Computed values

Q: What does r2SCAN ΔSCF on r2SCAN+rVV10 geometries give for a Ge atom (bonded to 2 Cl, and to 3 Cu of the surface) of intact adsorbed GeCl2 on bare (111)-oriented copper surface (adsorbed at an areal density of 1.14/nm²) (remark: not checked against measurements; a 3p hole stands in for the 3d one; at best metastable, as a reacted form is lower)?
A: The E_B(Ge 3d5/2) + Φ(adsorbate-free surface) − E_B(Ge 3d5/2 of Ge bonded to 2 Cl in gas-phase GeCl₂) is -3.93 eV, the Ge 3d5/2 binding-energy shift excluding final-state relaxation, with the pre-adsorption surface work function added (reference: Ge bonded to 2 Cl in gas-phase GeCl₂) is -0.38 eV and the final-state (FS) term of the Ge 3d5/2 CLS (ref. Ge bound to 2 Cl in GeCl₂ gas, adsorbate-free surface WF added) is -3.55 eV.